Q: What does r2SCAN give for the Sr-Ca-Ga-Sn compound SrCaGa2Sn2 (P63/mmc)?
A: The electrons per atom (filled shells, Ga 4s) is 1.3, the band centre from the Fermi level (filled shells, Ga 4s) is -6.65 eV, the electrons per atom (filled shells, Ga 4p) is 2.4, the band centre from the Fermi level (filled shells, Ga 4p) is -2.99 eV, the electrons per atom (filled shells, Sn 5s) is 1.4 and the band centre from the Fermi level (filled shells, Sn 5s) is -7.75 eV.

Task: estimate the r2SCAN result for YMg4Ag5 (P4/mmm).
Answer: electrons per atom (filled shells, Y 4d) 2.3, band centre from the Fermi level (filled shells, Y 4d) -1.84 eV, electrons per atom (filled shells, Ag 4d) 9.9 and band centre from the Fermi level (filled shells, Ag 4d) -5.28 eV

Q: What does r²SCAN+rVV10 give for Y2AtCl2 (C2/m)?
A: The electrons per atom (filled shells, Y 4d) is 1.8, the band centre from the valence band top (filled shells, Y 4d) is -2.18 eV, the electrons per atom (filled shells, At 6p) is 5.2, the band centre from the valence band top (filled shells, At 6p) is -3.35 eV, the electrons per atom (filled shells, Cl 3p) is 5.4 and the band centre from the valence band top (filled shells, Cl 3p) is -5.93 eV.

Task: estimate the r2SCAN result for the Ti-Pd compound Ti4Pd5 (P63/mcm).
Answer: electrons per atom (filled shells, Ti 3d) 2.8, band centre from the Fermi level (filled shells, Ti 3d) -2.00 eV, electrons per atom (filled shells, Pd 4d) 9.2 and band centre from the Fermi level (filled shells, Pd 4d) -3.81 eV